Simulation summary

rock-salt MgSe (Fm-3m), Mn substituting for Mg, 1 in 27 | HSE06 hybrid DFT | total magnetization of the cell: 5 Bohr magnetons | max. atomic spin moment ms: 4.623 Bohr magnetons
Hf1 S2 Se2 Zr1 (P2/m), neutral V_Hf (next to 2 S and 4 Se), 24-atom simulation cell | rVV10 | calculated largest energy gap near the Fermi level: 0.471 eV | calculated energy gap between occupied and unoccupied states: 0.471 eV
(10-10)-oriented Sc3 Si2 Zn4 surface (P-62m), t_film = 5.6 Å | SOGGA (remark: doubtful: it includes the strain energy of another functional's geometry) | surface energy per unit area: 1.88 J/m²
Mn3Ni2 (P4/mmm), (001) surface, 7.6 Å film | DFT (PBEsol) (remark: doubtful) | surface energy per unit area: 2.39 J/m²
Hf1 Ir3 Y2 (P4/mmm), Pt_Ir (12-fold site), 1 out of 27 | r2SCAN meta-GGA (remark: doubtful) | density of electronic states g(E) within roughly 0.4 eV on either side of the Fermi level: 0.407 states/eV per atom
Cd3 Pb3 S5 Se1 (P1), neutral V_Cd (site 2 of 3), pure-element reservoirs, 24-atom supercell | DFT (PBEsol) | energy of formation: 2.16 eV
As4 Sc5 Se1 (I4/m), neutral V_Sc (next to 5 As and 1 Se), pure-element reservoirs, 30-atom supercell | DFT (PBEsol) | energy of formation: 4.26 eV
(001)-oriented Rh1 Si1 Ta1 surface (Pnma), t_film = 10.9 Å | HSE06 hybrid DFT (remark: doubtful: it includes the strain energy of another functional's geometry) | surface energy per unit area: 3.21 J/m²
(11-20)-oriented yttrium fluoroselenide surface (P63/mmc), t_film = 9.9 Å | r²SCAN+SOC | CBM depth below vacuum: 3.87 eV
(100)-oriented F3 In1 Tl1 surface (I4/mmm), t_film = 4.3 Å | vdW-DF2 (remark: doubtful: it includes the strain energy of another functional's geometry) | surface energy per unit area: 0.38 J/m²
TiMo2SiC4 (P3m1), (11-20) surface, 8.3 Å film | HSE06 hybrid DFT | calculated band gap: 0.34 eV
(010)-oriented Pb5 S2 Se1 Te2 surface (Imm2), t_film = 6.2 Å | DFT-LDA | CBM depth below vacuum: 3.49 eV
Cs2CdSnTe4 (I-42m) | optB86b-vdW | calculated band gap: 1.02 eV
Y2OIBr (C2/m) | rev-vdW-DF2 | enthalpy of mixing ΔH_mix from the C2/m end members Y2OBr2 and Y2OI2: 1.416 meV/atom
Ca2 Zn3 (P4/mbm) | DFT (PBEsol) | unit-cell edge length a: 7.013 angstrom | length of lattice vector c: 4.553 angstrom
SnTeS4, Bi substituting for Sn in a sheet, 1 in 12 | DFT (PBEsol) | work function: 6.03 eV